HSE06 gives Zn7 Zr1 in No. 225 a ΔEf of -0.05 eV/atom.

RPA@r2SCAN predicts that Ge1 O3 Sn1 in No. 160 has a ΔEf of -1.42 eV/atom.

SOGGA predicts that Cu4 In1 La1 in No. 65 has a ΔEf of -0.19 eV/atom.

r2SCAN+D4 gives Ca1 Li2 O1 Se1 in No. 123 a ΔEf of -2.11 eV/atom.

PBEsol predicts that N5 Nb2 Ta1 in No. 36 has a ΔEf of -1.02 eV/atom.

PBEsol+D3(BJ) gives ZnAlAsS in R3m a ΔEf of -0.61 eV/atom.

MACE-MPA-0 (machine-learned potential) predicts that La1 Lu1 Mg1 O6 Si1 in No. 146 has a ΔEf of -3.28 eV/atom.

PBEsol gives Ga1 Ta3 in No. 59 a ΔEf of -0.03 eV/atom.

LDA predicts that ordered Cs0.5Rb0.5Br in No. 123 has a ΔEf of -2.18 eV/atom.

r2SCAN gives In5 N2 P3 in No. 160 a ΔEf of -0.09 eV/atom.

TM gives TaPt6Al in P4/mmm a ΔEf of -0.71 eV/atom.

PBEsol gives Bi1 Cs2 Li4 Sb1 in No. 25 a ΔEf of -0.55 eV/atom.

HSE06+D3(BJ) gives Mo2 S8 Sn1 W1 in No. 187 a ΔEf of -0.77 eV/atom.

r2SCAN predicts that F6 Hg1 Pd1 Tl2 in No. 12 has a ΔEf of -1.70 eV/atom.

LDA gives Co3 Ge2 Sn1 in No. 191 a ΔEf of -0.35 eV/atom.

PET-OMAD-S (machine-learned potential) gives AgInSn in Ima2 a ΔEf of -0.05 eV/atom.